DFT results

B-tantala, point defect Pt_Ta; HSE06; distance from the Pt atom to its nearest neighbour, O (charge -5) 1.95 Å; displacement of the Pt atom from the lattice site (charge -5) 1.19 Å
ordered Mg0.5Zn0.5O [No. 26], point defect Pt_i, ordered phase of the alloy; HSE06 (remark: this charge state isn't settled); distance from the Pt atom to its nearest neighbour, O (charge +4) 2.01 Å; distance from the Pt atom to its nearest neighbour, O (charge +2) 1.99 Å; distance from the Pt atom to its nearest neighbour, O (charge +1) 1.91 Å; distance from the Pt atom to its nearest neighbour, O (charge 0) 1.98 Å
MgAl2O4 spinel [Fd-3m], Pt on Mg's site; HSE06; distance from the Pt atom to its nearest neighbour, O (charge +3) 1.88 Å; displacement of the Pt atom from the lattice site (charge +3) 0.57 Å; distance from the Pt atom to its nearest neighbour, O (charge +2) 1.88 Å; displacement of the Pt atom from the lattice site (charge +2) 0.21 Å; distance from the Pt atom to its nearest neighbour, O (charge +1) 2.01 Å; displacement of the Pt atom from the lattice site (charge +1) 0.00 Å
HfZrO4 [Cmmm], Pt on Hf's site; DD-RSH-CAM; distance from the Pt atom to its nearest neighbour, O (charge +2) 1.96 Å; displacement of the Pt atom from the lattice site (charge +2) 0.06 Å; distance from the Pt atom to its nearest neighbour, O (charge 0) 2.02 Å; displacement of the Pt atom from the lattice site (charge 0) 0.00 Å; distance from the Pt atom to its nearest neighbour, O (charge -1) 2.05 Å; displacement of the Pt atom from the lattice site (charge -1) 0.00 Å